- hexagonal N$_{6}$NbTa$_{2}$V$_{3}$ (P$\bar{6}$, no. 174), neutral point defect Nb$_{Ta}$ (site 1 of 2), 36-site supercell: PBEsol N(E) within ~0.4 eV of E$_{F}$ 0.276 states/eV per atom
- trigonal Mo$_{2}$Se$_{5}$Ta$_{2}$Te$_{3}$ (P3m1, no. 156), neutral point defect V$_{Se}$ (site 2 of 5), 36-site supercell: r2SCAN N(E) within ~0.4 eV of E$_{F}$ 0.272 states/eV per atom, spin polarization around the Fermi energy -20.96 %, total magnetization of the cell 4.973 μB, maximum site-projected spin moment 0.465 μB
- HfCu8In3 (Cm), Ag substituting for In (next to 12 Cu, 3 Hf and 1 In), 1 in 9: r2SCAN N(E) within ~0.4 eV of E$_{F}$ 0.228 states/eV per atom
- orthorhombic Ga$_{2}$N$_{2}$Nb$_{5}$Ta (Amm2, no. 38): HSE06 N(E) within ~0.4 eV of E$_{F}$ 0.361 states/eV per atom, alloy formation enthalpy from the Cmcm parent compounds Ta$_{3}$GaN and Nb$_{3}$GaN -2.915 meV per atom
- trigonal Pt$_{5}$Se$_{8}$Te$_{2}$ (P$\bar{3}$m1, no. 164), neutral point defect Se$_{Pt}$ (site 2 of 3), 45-site supercell: HSEsol N(E) within ~0.4 eV of E$_{F}$ 0.199 states/eV per atom
- orthorhombic N$_{2}$TaZr$_{3}$ (Cmcm, no. 63): rev-vdW-DF2 N(E) within ~0.4 eV of E$_{F}$ 0.456 states/eV per atom
- CaAg4P2 (Cmmm), Si substituting for P, 25% Si: r²SCAN+D3(BJ) N(E) within ~0.4 eV of E$_{F}$ 0.225 states/eV per atom
- NbCoTe2 (Cmce): PBEsol N(E) within ~0.4 eV of E$_{F}$ 0.853 states/eV per atom
- monoclinic In$_{2}$Pt$_{2}$Sr (P2$_{1}$/m, no. 11), point defect La$_{Sr}$, 12.5% La doping: vdW-DF-cx N(E) within ~0.4 eV of E$_{F}$ 0.490 states/eV per atom
- cubic AlCoFeNi (F$\bar{4}$3m, no. 216): PBEsol N(E) within ~0.4 eV of E$_{F}$ 0.962 states/eV per atom, spin polarization around the Fermi energy -58.03 %, maximum site-projected spin moment 2.725 μB
- orthorhombic CoSiZr (Pnma, no. 62), point defect Al$_{Si}$, 1 out of 8: vdW-DF-C09 N(E) within ~0.4 eV of E$_{F}$ 0.712 states/eV per atom
- triclinic In$_{2}$PSb (P$\bar{1}$, no. 2), point defect As$_{P}$ (6-fold site), 1 out of 9: PBEsol N(E) within ~0.4 eV of E$_{F}$ 0.331 states/eV per atom
- fluorite-type Al$_{2}$Pt, point defect Ti$_{Pt}$, 1 out of 8: TM N(E) within ~0.4 eV of E$_{F}$ 0.510 states/eV per atom
- hexagonal B$_{2}$Nb, point defect Al$_{B}$, 2.78% Al doping: r²SCAN+SOC N(E) within ~0.4 eV of E$_{F}$ 0.331 states/eV per atom
- BaRhIrSn2 (I-4m2), Sr substituting for Ba, 1 in 5: r2SCAN N(E) within ~0.4 eV of E$_{F}$ 0.411 states/eV per atom
- tetragonal Mo$_{4}$Rh$_{5}$W (P4/mmm, no. 123), point defect Hf$_{Mo}$ (site 2 of 2), 25% Hf doping: HSE06 N(E) within ~0.4 eV of E$_{F}$ 0.512 states/eV per atom
- Mg5Zn (P4/mmm), neutral O interstitial, 54-atom cell: LDA N(E) within ~0.4 eV of E$_{F}$ 0.369 states/eV per atom
- Na3N (Pm-3m), O substituting for N, 1 in 8: WC N(E) within ~0.4 eV of E$_{F}$ 0.213 states/eV per atom
- tetragonal AsCrPt$_{5}$ (P4/mmm, no. 123), point defect Au$_{Pt}$ (12-fold site), 1 out of 20: PBEsol N(E) within ~0.4 eV of E$_{F}$ 0.746 states/eV per atom, spin polarization around the Fermi energy 66.94 %, total magnetization of the cell 13.48 μB, maximum site-projected spin moment 3.037 μB
- rhombohedral CN$_{2}$Nb$_{3}$ (R32, no. 155), point defect Ta$_{Nb}$ (site 1 of 2), 1 out of 24: MVS N(E) within ~0.4 eV of E$_{F}$ 0.349 states/eV per atom
- Mo5Si3 (C2/c), Mg substituting for Mo (15-fold site), 1 in 20: r2SCAN N(E) within ~0.4 eV of E$_{F}$ 0.581 states/eV per atom
- rhombohedral C$_{7}$MoNb$_{4}$Ta$_{2}$ (R$\bar{3}$m, no. 166), point defect B$_{C}$ (site 2 of 4), 14.3% B doping: optB88-vdW N(E) within ~0.4 eV of E$_{F}$ 0.405 states/eV per atom
- monoclinic S$_{2}$Se$_{2}$V$_{5}$ (C2/m, no. 12): PBEsol N(E) within ~0.4 eV of E$_{F}$ 0.669 states/eV per atom
- Zr2AgSe4 (I41/amd): MVS N(E) within ~0.4 eV of E$_{F}$ 0.440 states/eV per atom